Simulation summary

formula	space group	functional	result
orthorhombic Cs2NaLuAs2	#72	r2SCAN+rVV10	EFG Vzz (Cs) -2.28 ×10²¹ V/m²; ηQ(Cs) 0.39; absolute value of eQV_zz/h at the cesium nucleus 0.189 MHz; highest nuclear quadrupole resonance frequency of cesium 0.040 MHz; EFG Vzz (Na) 0.91 ×10²¹ V/m²; ηQ(Na) 0.93
orthorhombic RbLiPuTe3	#63	r2SCAN+rVV10	EFG Vzz (Rb) 0.61 ×10²¹ V/m²; ηQ(Rb) 0.14; absolute value of eQV_zz/h at the rubidium nucleus 1.98 MHz; highest nuclear quadrupole resonance frequency of rubidium 0.992 MHz; EFG Vzz (Li) -0.043 ×10²¹ V/m²; ηQ(Li) 0.69
tetragonal Sr2Pt4As2P	#119	r²SCAN	EFG Vzz (Sr) -2.36 ×10²¹ V/m²; ηQ(Sr) 0.92; absolute value of eQV_zz/h at the strontium nucleus 17.4 MHz; highest nuclear quadrupole resonance frequency of strontium 2.69 MHz; EFG Vzz (As) 4.48 ×10²¹ V/m²; ηQ(As) 0.49
tetragonal LaPt4In6	#121	r²SCAN	EFG Vzz (La) 15.0 ×10²¹ V/m²; ηQ(La) 0.00; absolute value of eQV_zz/h at the lanthanum nucleus 74.9 MHz; highest nuclear quadrupole resonance frequency of lanthanum 16.1 MHz
trigonal Ca2LuSe3	#164	r²SCAN	EFG Vzz (Ca) -0.16 ×10²¹ V/m²; ηQ(Ca) 0.00; absolute value of eQV_zz/h at the calcium nucleus 0.159 MHz; highest nuclear quadrupole resonance frequency of calcium 0.034 MHz; EFG Vzz (Lu) 0.07 ×10²¹ V/m²; ηQ(Lu) 0.00
monoclinic FrCu2IBr2	#11	r2SCAN+rVV10	EFG Vzz (Fr) -5.36 ×10²¹ V/m²; ηQ(Fr) 0.98; EFG Vzz (Cu) -2.09 ×10²¹ V/m²; ηQ(Cu) 0.69; absolute value of eQV_zz/h at the copper nucleus 11.1 MHz; highest nuclear quadrupole resonance frequency of copper 5.99 MHz
tetragonal AgPdRhF6	#102	r²SCAN	EFG Vzz (Ag) 1.49 ×10²¹ V/m²; ηQ(Ag) 0.04; EFG Vzz (Rh) 4.02 ×10²¹ V/m²; ηQ(Rh) 0.20
PaSc2Fe2	Immm	r²SCAN	EFG Vzz (Sc) 1.99 ×10²¹ V/m²; ηQ(Sc) 0.64; absolute value of eQV_zz/h at the scandium nucleus 10.6 MHz; highest nuclear quadrupole resonance frequency of scandium 2.17 MHz; EFG Vzz (Fe) 3.17 ×10²¹ V/m²; ηQ(Fe) 0.49